## CH3CH2I adsorbed on the Mo(110) surface precovered with 2.7 × 10^14 CH2CHCH2/cm², 1.12 nm² surface supercell
rev-vdW-DF2 results
net Bader charge of the adsorbate: -0.25 e
ΔWF on adsorption: -0.26 eV
highest adsorbate normal-mode frequency (harmonic approximation): 3069 cm^-1

## Al(CH3O)I2 on Al-terminated Al3Ta(110)
rev-vdW-DF2 results
remark: this method missed its lab check on binding energies
harmonic Gibbs free energy of adsorption at 10 Pa and 200 °C: -1.61 eV
harmonic Gibbs free energy of adsorption at 10 Pa and 300 °C: -1.32 eV
harmonic Gibbs free energy of adsorption at 10 Pa and 400 °C: -1.03 eV

## interstitial O in a stack of orthorhombic Hf0.5Zr0.5O2 between W(001) electrodes with 6.0 more O per nm², 3.0 Å inside the electrode from interface 1, 7.5×10¹³ per cm²
HSE06 results
remark: one site in one model
atoms-in-molecules (AIM) net charge on the oxygen atom: -1.35 e

## gaseous MnOCl, name: chlorooxomanganese
ωB97M-V//ωB97X-D3(BJ) results
remark: spin-contaminated; a ground state's spin is unsure
cation energy change on optimisation from the neutral molecule's geometry (cation isomerises): -0.72 eV

## amorphous InGaZnO4, Zn atom (neighbours O at 1.91, 1.91, 1.97 and 2.39 Å; nearest metal Ga at 2.84 Å; 2.69 Å from the defect) at an O vacancy (charge +2; the missing O was bonded to 1 In, 1 Ga and 1 Zn; nearest metals In at 2.2 Å, Ga at 2.4 Å, Zn at 2.7 Å, Zn at 2.8 Å and In at 3.2 Å)
r²SCAN results
remark: not checked against measurements; a learned potential made the glass; without the cell's charged background, about 0.2 eV higher per unit of positive charge; with the core hole its sign may differ
Zn 1s BE shift (initial state only) vs. mean Zn BE of the defect-free film: 0.69 eV
initial-state Zn 1s core-level binding energy shift relative to the same atom in the defect-free structure: 0.78 eV

## wurtzite-structure AlN with 16.7% of its cation sites occupied by Sc, fully relaxed, single Al40Sc8N48 SQS
HSE06 results
κ⊥ (static, perpendicular to c, fixed strain): 8.50
static dielectric constant along c at fixed strain: 10.86

## MoF6 adsorbed on a free monolayer of MoS2, with one top S in 16 missing, coverage 0.72 per nm², intact
r²SCAN+rVV10 results
remark: the gap nearly closes, so it's sensitive to the cell and method
shortest nonbonded distance from F of the adsorbed species to Mo of the substrate surface: 3.57 Å
largest Δr(Mo–F) upon adsorption: 0.019 Å

## amorphous oxide with a metal composition of In:Ga:Zn = 5:1:6, O atom (bonded to 2 In and 1 Zn; to 2 In and 2 Zn without the defect; 3.73 Å from the defect) at interstitial H (charge +1; as a hydroxyl; nearest metals Zn at 2.5 Å, Zn at 2.6 Å, In at 2.7 Å, In at 3.0 Å and Zn at 3.3 Å)
r²SCAN results
remark: not checked against measurements; a learned potential made the glass; without the cell's charged background, about 0.2 eV higher per unit of positive charge; with the core hole its sign may differ
O 1s BE shift (initial state only) vs. mean O BE of the defect-free film: 0.11 eV
initial-state O 1s core-level binding energy shift relative to the same atom in the defect-free structure: -0.17 eV

## gaseous Ta(NtBu)(NMe2)2, name: (tert-butylimido)bis(dimethylamido)tantalum
ωB97M-V//ωB97X-D3(BJ) results
contribution of tantalum 5d atomic orbitals to the molecular orbital that loses an electron on vertical ionization: 67 %
contribution of tantalum 6s atomic orbitals to the molecular orbital that loses an electron on vertical ionization: 30 %
RMS radius of the orbital vacated by vertical ionization: 1.6 Å

## diamond cubic Si (Fd-3m), interstitial Os, charge +1, spin 1/2, about D2d symmetry, nucleus: Si with 4 Si at 2.35 to 2.36 Å, 4.53 Å from the atom with the most spin, mean of 4 alike
DD-PBE0 on HSE06 geometries results
remark: sensitive to the k-mesh; the isotropic part lacks core polarization
A_iso(²⁹Si): -22.2 MHz
b(²⁹Si) (A∥ = a + 2b): -2.10 MHz

## C (Fd-3m), Na on C's site, charge +1, 2 unpaired electrons, no free-carrier scattering, 1e20 defects/cm³
r²SCAN + T-matrix and Boltzmann transport results
remark: this method missed its lab check on dopants that give free carriers; leaves out scattering by the defect's spin or reorientation; rough, as its spin state depends on the k-points
average phonon-defect scattering rate at 4 THz: 3.6 ns⁻¹
average phonon-defect scattering rate at 6 THz: 770 ns⁻¹
average phonon-defect scattering rate at 8 THz: 50 ns⁻¹
average phonon-defect scattering rate at 12 THz: 61 ns⁻¹
average phonon-defect scattering rate at 16 THz: 140 ns⁻¹
average phonon-defect scattering rate at 24 THz: 130 ns⁻¹

## CH3C(O)CHCCHC* → CH2C(O)CHCCHC* + H* on Ru(0001)
r²SCAN+rVV10//rev-vdW-DF2 results
remark: the same calculation in rev-vdW-DF2 missed its lab check
forward activation barrier from the adsorbed reactant: 0.40 eV